DFT results

Formula; Symmetry; Case; Method; Remark; Result; experiment
cubic Ba2AlNbO6; Fm-3m, No. 225; -; GGA-PBEsol; without LO-TO splitting; highest-frequency Γ mode without LO–TO splitting 760 cm⁻¹; -
Bi2O3; R-3c; -; BLYP; doubtful: it includes the strain energy of another functional's geometry; formation energy per atom -1.11 eV per atom; Bi2O3 (monoclinic, P21/c): formation enthalpy -574 kJ/mol (298 K)
BiGaO3; Cm; -; HSE06+BSE; -; 589 nm refractive index with excitonic contributions included 2.378; -
beta-PdCu; -; -; r²SCAN; -; bulk modulus 175 GPa; -
rhombohedral Mg2Cd3S3Se2; R3m, No. 160; (0001) in-plane biaxial strain of -1.5%; PET-MAD-S 1.6+D3(BJ) (machine-learned potential); -; lowest zone-center optical phonon frequency (negative if imaginary) 25.09 cm⁻¹; -
orthorhombic W2IrRh; Pmm2, No. 25; -; r²SCAN; -; V/N 14.8 A^3/atom; -
AlB2; P6/mmm; +1% uniaxial strain along [0001], other dimensions held; DFT-LDA; -; calculated E_gap 0.00 eV; -
orthorhombic Zr2S; Cmcm, No. 63; -; GFN1-xTB (tight binding); -; near-Fermi-level density of states (DOS, window half-width ≈ 0.4 eV) 4.135 states/eV per atom; -
CdInAsS; R3m; -; HSE; -; conduction-band effective mass 0.08 m₀; -
rhombohedral Li4SrSb2; R-3m, No. 166; -; HSE; -; calculated E_gap 1.16 eV; -
rhombohedral Cd3Zn2S4Te; R3m, No. 160; -; PET-OMat-S+D3(BJ) (machine-learned potential); without LO-TO splitting; highest-frequency Γ mode without LO–TO splitting 324 cm⁻¹; -
B2 CoGa; -; (111) in-plane biaxial strain of +3%; MACE-MPA-0 (machine-learned potential); -; "strain energy 21.48 meV per atom; mean in-plane stress σ∥ (positive = tensile) 8.995 GPa"; -